Au1 Cu1 Sn6 (R$\bar{3}$); PBEsol (remark: without LO-TO splitting); highest optical phonon frequency at Γ 194 1/cm
Rb2NaFeH6 (P-3m1); SevenNet-0 (machine-learned potential) (remark: without LO-TO splitting); highest optical phonon frequency at Γ 1389 1/cm
Ga2BN3 (Imm2); PBEsol (remark: without LO-TO splitting); highest optical phonon frequency at Γ 915 1/cm
Pd4Te3SeCl8 (Cm); MACE-MPA-0+D3(BJ) (machine-learned potential) (remark: without LO-TO splitting); highest optical phonon frequency at Γ 261 1/cm
C2 F2 O4 Xe1 (C2/m), -3% biaxial strain in the (100) plane; rVV10 (remark: without LO-TO splitting); highest optical phonon frequency at Γ 2279 1/cm
Cu5PO4Te (P4/nmm); PBEsol (remark: without LO-TO splitting); highest optical phonon frequency at Γ 984 1/cm
Ti2FeN (P63/mmc); PET-OMat-S (machine-learned potential) (remark: without LO-TO splitting); highest optical phonon frequency at Γ 553 1/cm
La2 Mg1 O5 Sr1 (Immm); MACE-MPA-0 (machine-learned potential) (remark: without LO-TO splitting); highest optical phonon frequency at Γ 694 1/cm
Cu1 Nb4 Ru5 (C2/m); PBEsol (remark: without LO-TO splitting); highest optical phonon frequency at Γ 254 1/cm
Cl6 K1 Na1 Sr2 (R3); PET-OMAD-S (machine-learned potential) (remark: without LO-TO splitting); highest optical phonon frequency at Γ 224 1/cm
Ba4Zn6AlTlSn8 (I-42m); PET-OMat-S (machine-learned potential) (remark: without LO-TO splitting); highest optical phonon frequency at Γ 238 1/cm
H4NiNBr3 (P63); PET-OMat-S (machine-learned potential) (remark: without LO-TO splitting); highest optical phonon frequency at Γ 3333 1/cm